According to DFT-r2SCAN, Pb3Ge2O10 (space group C2/m) has a K$_{0}$ of 167 GPa.
According to DFT-PBEsol, PdNb$_{2}$Ta$_{4}$Te (space group Cmcm) has a magnetic moment per atom of 0.00 μB per atom.
At the HSE06 with spin-orbit coupling level, Sc$_{2}$ZnSe$_{4}$ (space group Fd$\bar{3}$m) shows a difference between the direct and fundamental band gaps (HSE06+SOC) of 0.00 eV and a spin–orbit lowering of the HSE06 gap E$_{g}$ of 0.16 eV.
At the r2SCAN+U level, YNiO$_{3}$ (yttrium nickelate) (space group P2$_{1}$/c) shows an E$_{f}$ of -2.51 eV/atom.
According to RPBE, a (3 1 0)-oriented In$_{5}$CuRh$_{4}$ surface (space group P4/m) has an energy of hydrogen adsorption with the revised Perdew–Burke–Ernzerhof (RPBE) functional of -0.22 eV.
At the DFT-r2SCAN level, V$_{2}$Ba$_{4}$O$_{8}$Te (space group C2/m) shows a magnetic moment per atom of 0.00 μB per atom.
According to r2SCAN+rVV10, a (1 0 0)-oriented BeSr$_{2}$Sb$_{2}$ surface (space group I$\bar{4}$2d) has an ionization potential (IP) of 3.65 eV.
According to r2SCAN+U, Ir$_{4}$Cu$_{4}$PbBa$_{7}$O$_{24}$ (space group P2) has a shear modulus of 53 GPa and an elastic modulus (E) of 138 GPa.